We ran DFT-PBEsol on a neutral Si vacancy (site 1 of 2) in GeSi3O8 (P2/m) (48-atom cell, from the pure elements) and found that its defect formation energy is 14.37 eV. When a neutral Si-on-Ge antisite (3-fold site) in Ge2Si3C3Sn2 (P3m1) (30-atom cell, from the pure elements) is calculated with r²SCAN+rVV10 (remark: doubtful: it includes the strain energy of another functional's geometry), the defect formation energy is -0.18 eV. We ran DFT (LDA) on a neutral H interstitial in Ga3Al2P4As (Cm) (30-atom cell, from the pure elements) (remark: doubtful: it includes the strain energy of another functional's geometry) and found that its defect formation energy is 1.52 eV. We ran EAM (force field) on a neutral Cu vacancy in Cu (I4/mmm) (under -0.8% of biaxial strain in the (001) plane, 27-atom cell, from the pure elements) and found that its defect formation energy is 1.25 eV. Experiment gives Cu (fcc, Fm-3m) a vacancy formation energy of 1.27 eV (quenching). When a neutral Al antisite on the Ti site (site 1 of 2) in Ti$_{4}$InAlC$_{2}$ (P$\bar{6}$m2) (relative to the pure elements, supercell of 32 atoms) is calculated with DFT-PBEsol (remark: doubtful: it includes the strain energy of another functional's geometry), the defect formation energy is 1.89 eV. We ran WC on a neutral Li vacancy (site 2 of 2) in Li3BS3 (Pnma) (28-atom cell, from the pure elements) (remark: doubtful: it includes the strain energy of another functional's geometry) and found that its defect formation energy is 3.45 eV. We ran PBE+D4 on a neutral S interstitial in RbLuS2 (R-3m) (28-atom cell, from the pure elements) and found that its defect formation energy is 1.32 eV. When a neutral Na vacancy in NaBiSeTe (R3m) (relative to the pure elements, supercell of 28 atoms) is calculated with DFT-PBE, the defect formation energy is 2.51 eV. When a neutral Ge vacancy (next to 2 Ge and 2 Si) in SiGe (I$\bar{4}$m2) (in the silicon-rich limit, using a cell of 30 atoms) is calculated with SCAN (remark: doubtful: it includes the strain energy of another functional's geometry), the defect formation energy is 3.61 eV. When a neutral Ti vacancy in TiTaSi$_{4}$ (P2$_{1}$/m) (relative to the pure elements, supercell of 24 atoms) is calculated with PET-OMat-S (machine-learned potential), the defect formation energy is 2.43 eV. We ran DFT (LDA) on a neutral Si antisite on the Sn site in SnSiC$_{2}$ (P6$_{3}$mc) (relative to the pure elements, supercell of 32 atoms) (remark: doubtful: it includes the strain energy of another functional's geometry) and found that its defect formation energy is -1.65 eV. When a neutral Si vacancy (site 1 of 5) in SnSi$_{5}$C$_{6}$ (Cm) (relative to the pure elements, supercell of 36 atoms) is calculated with LAK (remark: doubtful: it includes the strain energy of another functional's geometry), the defect formation energy is 7.16 eV. We ran revPBE+D3(BJ) on a neutral H interstitial in BiSb3SeTe5 (Cm) (30-atom cell, from the pure elements) (remark: doubtful: it includes the strain energy of another functional's geometry) and found that its defect formation energy is 1.10 eV. We ran r²SCAN+D3(BJ) on a neutral O vacancy (site 3 of 6) in CdHfO3 (Cm) (30-atom cell, from the pure elements) (remark: doubtful: it includes the strain energy of another functional's geometry) and found that its defect formation energy is 4.95 eV. When a neutral Cu vacancy in MgCu4Sn (F-43m) (24-atom cell, from the pure elements) is calculated with DFT-PBEsol, the defect formation energy is 1.18 eV. We ran DFT-PBEsol on a neutral Sn vacancy in SnSi7 (P-43m) (64-atom cell, Sn-rich) and found that its defect formation energy is 2.93 eV.